At the optB88-vdW//rev-vdW-DF2 level, the fragmentation of adsorbed CHNH into CH and NH adspecies on Al-terminated Al3Ta(110) (remark: the same calculation in rev-vdW-DF2 missed its lab check) shows a barrier height from the adsorbed reactant to the transition state of 0.81 eV. According to r2SCAN molecular dynamics, one impact of a neutral 15 eV Ar atom on (100)-oriented Si slab with a 2×1 reconstruction and every dimer atom singly terminated by Cl (incident along the normal, aimed at a point 0.1 Å from the highest atom, which is Cl, on a line that passes 0.10 Å from Cl 1.9 Å above the top and 0.67 Å from Si at the top, slab at 0 K, depths below the host's highest atom, negative above it) (remark: one trajectory, not a mean) has an instantaneous depth of the bombarding particle 1.3 fs into the trajectory of -5.63 Å, an instantaneous depth of the bombarding particle 8.9 fs into the trajectory of -4.98 Å, an instantaneous depth of the bombarding particle 16.6 fs into the trajectory of -4.33 Å, an instantaneous depth of the bombarding particle 25.1 fs into the trajectory of -3.70 Å, an instantaneous depth of the bombarding particle 29.6 fs into the trajectory of -3.46 Å and an instantaneous depth of the bombarding particle 62.1 fs into the trajectory of -3.52 Å. At the HSE06 on r2SCAN+rVV10 geometries level, zinc blende AlN co-doped with 12.5% Mg and 12.5% Zr on the cation sites (no applied stress, one SQS realization with cell contents Al36Mg6Zr6N48) (remark: not checked against measurements) shows a valence-band maximum relative to that of the wurtzite phase, aligned at the anions of -0.35 eV and a conduction band minimum relative to that of the wurtzite phase, anion-aligned of -0.14 eV. According to LDA, Al- and Ta-codoped o-Hf0.5Zr0.5O2 (Pca2₁), Al at 6.25% and Ta at 6.25% of the cation sublattice (at zero stress, one Hf14Zr14Al2Ta2O64 SQS realization, spatially uniform switching, roles of polar and spacer layers exchanged) (remark: the same calculation in r2SCAN+rVV10 missed its lab check; another path to the same state is lower; real films switch at far lower fields) has an intrinsic Ec from the steepest slope of the path (forward) of 16.8 MV/cm and an intrinsic switching field from the maximum slope of the energy path, backward of 14.8 MV/cm. At the r2SCAN+rVV10 level, iPrOH adsorbed on bare monoclinic WO3(001) (molecularly adsorbed at 0.92 per nm²) (remark: distant slab atoms move, so it may depend on the cell's size) shows a surface deformation energy of 0.30 eV, an adsorbate distortion energy of 0.09 eV, an interaction energy between the distorted adsorbate and distorted surface of -1.91 eV and a change in nonlocal dispersion energy on adsorption of -0.38 eV. According to r2SCAN with HSE06 band edges, Co incorporated on the Ti sublattice (Co(Ti)) in tausonite (SrTiO3) (remark: this method missed its lab check on levels) has an E_ZPL (electron capture, initial charge 0) of 2.15 eV, a Franck–Condon shift for electron capture at charge 0 of 0.71 eV, a mean energy of the phonons coupled to electron capture by a center of charge 0 of 77 meV, a lower bound on the HR factor for electron capture at charge 0 of 9.2, a classical nonradiative multiphonon (NMP) barrier for electron capture in charge state 0 of 0.74 eV and a spectral width of the emission at room temperature (e⁻ capture, initial q = 0) of 0.58 eV. According to r2SCAN + transition-state theory with r2SCAN vibrations, Ni vacancy in NiAl [Pm-3m] (remark: this method missed its lab check on diffusion in compounds) has a log10 of the defect diffusion coefficient in cm²/s at 300 °C of -24.9. According to PBEsol on HSE06 geometries, interstitial Cu in monoclinic HfO2 [P21/c] (charge +2, spin 1/2, about Ci symmetry, nucleus: Cu with 4 O at 1.90 to 1.91 Å and 2 Hf at 2.55 Å, part of the defect and with the most spin) (remark: not checked against measurements) has a ⁶³Cu quadrupole coupling constant CQ of 9.37 MHz. According to harmonic transition-state theory on r2SCAN+rVV10//rev-vdW-DF2, the reaction Sc(cyclo[C(CH2)CHCHCHCH])(MeCp)2* → Sc(MeCp)2* + cyclo[C(CH2)CHCHCHCH]* on Al/Sc-terminated Al3Sc(111) (remark: the same calculation in rev-vdW-DF2 missed its lab check on barriers; the path may rise further; the path may not begin at the reactant's pose; only an estimate, as no saddle converged) has a log10 of the backward rate constant in site⁻¹ s⁻¹ at 300 °C and unit coverages of 5.3. At the r2SCAN level, an O atom (bonded to 4 Ga; to 3 Ga without the defect; 3.78 Å from the defect) at interstitial H (charge -1; as a hydroxyl; nearest metals Ga at 2.2 Å, Ga at 2.7 Å, Ga at 3.0 Å, Ga at 3.2 Å and Ga at 3.3 Å) in a-Ga2O3 (remark: such values missed their lab check; a learned potential made the glass; metals trap two of the electrons, and in HSE06 such forms are almost never as stable as charge +1; includes a lasting rearrangement of the glass) shows an oxygen-17 quadrupolar coupling C_Q of 3.93 MHz and an electric-field-gradient (EFG) asymmetry η of 0.59. At the HSE06 level, polar orthorhombic Hf0.5Zr0.5O2 whose cation sites are 12.5% Y and 6.25% Ce, with 3.12% of the O sites vacant to compensate (no applied stress, one SQS realization with cell contents Hf13Zr13Y4Ce2O62) (remark: not checked against measurements; the polar phase is strongly distorted; a more distorted form of the stress-free polar phase is lower) shows an ε∞ (mean) of 4.48. According to r2SCAN with HSE06 band edges + a polaron self-interaction correction, Er incorporated on the Si sublattice (Er(Si)) in alpha-quartz SiO2 [P3221] (best-case growth conditions for incorporation, μ_Er = -8.44 eV and μ_Si = -6.86 eV with the elemental standard states as zero) (remark: not converged with the cell's size; the guest's 4f shell is frozen; not checked against measurements) has an E_f(q = 0, EF = E_VBM) of 3.98 eV. According to r2SCAN, Co at the Σ9 symmetric tilt grain boundary with [1-10] tilt axis and (221) habit plane in fcc Cu (most favorable segregation site, 1 solute per 0.77 nm²) has a distance from the Co solute to the nearest Cu atom of 2.45 Å, a net atomic charge of the Co solute (Bader) of 0.20 e, a Hirshfeld magnetic moment of the Co solute of 1.83 Bohr magnetons and a Voronoi atomic volume of segregated Co of 11.4 Å^3. According to r2SCAN on r2SCAN+rVV10 geometries, one H2 molecule in a-SiO_x with x = 1.75 (simulation cell: Si40O70) (one amorphous cell, at its Si7O6 ring bottleneck, nearest atom 2.45 Å from the center in the gas-free matrix, minimum penetrant–matrix distance H–O 2.58 Å) (remark: not checked against measurements; the glass is a bond-switching model) has a permeation energy barrier ΔE_perm (top of the easiest pathway through the glass, with the free gas as zero) of 0.19 eV and a diffusion barrier (highest point on the lowest-barrier path through the glass, relative to the lowest-energy site) of 0.23 eV. At the rev-vdW-DF2 level, the reaction Al(acac)(CH3)2* → Al(acac)(CH3)* + CH3* on Co(0001) (acac: acetylacetonate) (remark: this method puts whole depositions too far uphill) shows an energy change of the surface reaction, each species adsorbed on its own of -0.63 eV. According to rev-vdW-DF2//r2SCAN+rVV10, the reaction MoO2Cl2 → MoO2Cl* + Cl* on clean ruthenium (0001) surface (A = 1.01 nm² per cell) (remark: not checked against measurements) has a reaction energy from the separated reactants to the adsorbed products, with the surface annealed of -3.64 eV.